First-principles data

RbAgF3 (space group Pm-3m), (100) surface
functional: r²SCAN
surface energy: 0.39 J m-2

Ba<sub>5</sub>Mo<sub>2</sub>Tc<sub>3</sub>O<sub>15</sub> (space group P6<sub>3</sub>/mmc)
functional: SCAN
mass per unit volume: 7.02 g/cm3
Fermi-level density of states: 0.19 per eV per atom